- In3Ga2As4Sb (space group R3m): DFT-PBEsol lowest optical-branch frequency at the BZ center (negative for an imaginary mode) 27.36 1/cm
- orthorhombic Al4RuMo (space group Cmmm), (100) surface, 9.0 Å thick: DFT (LDA) DOS near EF (about ±0.2 eV) 0.875 states/eV per atom